Formula; Case; Theory; Remark; sum of O atomic spin populations [electrons]; sum of V atomic spin populations [electrons]; sum of Zr atomic spin populations [electrons]
monoclinic ZrO2; vanadium substituting for zirconium, charge +2, spin 1/2, about C1 symmetry; DD-PBE0 on HSE06 geometries; a lower, rearranged state exists; 1.05; -0.02; -0.03